Al3 Pt1 Rh1 Ru1 (space group Amm2), (0 1 0) slab, 6.2 Å thin film / r²SCAN+SOC (remark: doubtful: it includes the strain energy of another functional's geometry) / surface energy σ 2.17 J m⁻²
Mg1 N1 Sr3 (space group R-3m), phosphorus at the nitrogen position, 1/7 substitution / DFT-r2SCAN / a-axis length 7.696 Å / lattice constant c 9.423 Å / mean distance between the dopant and its 6 nearest neighbours 2.962 Å / lattice volume change on a per-atom basis 4.608 %
CaPt3B (space group P-31m), neutral B interstitial, 30-atom cell / DFT-PBEsol / D(E) averaged from about 0.4 eV below to about 0.4 eV above EF 0.325 states/eV per atom
Cd2 Hg1 Te3 (space group Pmn2_1), (1 0 0) slab, 9.2 Å thin film / r²SCAN+D3(BJ)-ATM / surface energy σ 0.30 J m⁻²
Mo1 Pd2 (space group R-3m), (0001) slab, 13.5 Å thin film / BLYP / theoretical band-gap energy 0.00 eV
Ge1 Ni6 Zn2, (10-10) film, thickness ≈ 12 Å, indices referred to the ordered cell, Pt substituted for the outermost Ni / DFT-HSE06 / D(E) averaged from about 0.2 eV below to about 0.2 eV above EF 0.455 states/eV per atom
Al1 In3 N1 P3 (space group Cm), neutral antisite aluminum on the indium sublattice (site 2 of 6), relative to the pure elements, supercell of 48 atoms / PET-MAD-S 1.6 (machine-learned potential) / E_form -0.98 eV
Ag1 Cu1 Sb1 (space group P4/nmm), (0 0 1) slab, 12.6 Å thin film / DFT-PBEsol / surface energy σ 0.57 J m⁻²
Al1 Pd3 (space group I4/mcm), (1 0 1) slab, 6.7 Å thin film / DFT-HSE06 / WF 4.78 eV
Co2 Mg1 Nb1 (space group P4/mmm), (1 1 0) slab, 8.6 Å thin film / DFT-r2SCAN (remark: doubtful: it includes the strain energy of another functional's geometry) / surface energy σ 2.07 J m⁻²
Bi2 Ga1 Hf3 Zr3 (space group P-62m) / rev-vdW-DF2 / theoretical band-gap energy 0.00 eV
Zn6S5Se (space group C2), neutral Se-on-S antisite (site 3 of 3), 36-atom cell, from the pure elements / SevenNet-0+D3(BJ) (machine-learned potential) / E_form 0.43 eV
Ag3 Ga4 In1 S8 (space group P4/m) / DFT-r2SCAN / R(589 nm) 25.50 % / refractive index n (λ = 589 nm) 3.020 / extinction coefficient k at 589 nm 0.231 / refractive index n (λ = 193 nm) 2.092 / extinction coefficient k at 193 nm 1.721
Ag1 S8 V4 (space group I-4m2) / MACE-MPA-0 (machine-learned potential) / enthalpy of formation -0.76 eV per atom
Hf2AlC MAX phase (space group P6_3/mmc), (10-10) slab, 14.0 Å thin film / TM (remark: doubtful: it includes the strain energy of another functional's geometry) / surface energy σ 2.81 J m⁻²
Ga1 La1 N1 Pd1 (space group P4/nmm), neutral lanthanum vacancy defect, relative to the pure elements, supercell of 32 atoms / PET-OMAD-S (machine-learned potential) / E_form 4.07 eV